First-principles data

[ωB97X-D3(BJ)] gaseous BHI⁻, singlet, anion of: hydridoiodoboron: B–H interatomic distance = 1.237 Å, B–I interatomic distance = 2.377 Å, θ(H–B–I) = 94 deg
[ωB97X-D3(BJ)] first-order saddle point on the gas-phase addition pathway from WO2Cl2 + BH3 to WH(O)(BH2O)Cl2, singlet path, step 2 of 2: scissile B–H bond distance = 2.26 Å, B-H Mayer bond order (bond broken by the reaction) = 0.05, r_W–H (bond formed during the reaction) = 1.72 Å, Mayer bond order for the tungsten–hydrogen bond established in the course of the reaction = 0.88, r_B–O (bond formed during the reaction) = 1.39 Å, Mayer bond order for the boron–oxygen bond established in the course of the reaction = 1.05